Calculated properties

[PBEsol] Mg2PAs3 (Cmc2_1): transverse speed of sound in a polycrystal = 2.233 km/s, elastic Debye temperature = 258.3 K
[PET-OMat-S (machine-learned potential)] Zn2CuV (P4/mmm) (remark: not the ground state): lowest optical phonon at the zone centre (negative if imaginary) = 124.1 cm⁻¹
[r²SCAN] Ni3P2 (P-4m2), +2% uniaxial strain along [100]: volume = 12.1 Å³ per atom
[PBE0-1/3+SOC] SiSb4Se7 (P-3m1): computed band gap = 0.78 eV
[PET-OMAD-S (machine-learned potential)] PbSrTe2 (P4/mmm): volume = 34.9 Å³ per atom
[vdW-DF-cx+U] MnF3 (C2/c), spin-parallel state (remark: doubtful: it relaxed to a cell whose proportions differ from the given one's by over 8%): net moment = 1.00 μB per atom
[r²SCAN] TiMnSb (P4/nmm): lattice constant a = 4.122 Å, lattice constant c = 6.059 Å, density = 7.244 g/cm³, mean distance to the nearest neighbour = 2.567 Å
[r2SCAN+D3(BJ)] CaAt2 (P-3m1): elastic constant C33 = 18.62 GPa, elastic constant C44 = 5.27 GPa, Poisson's ratio (Hill average) = 0.266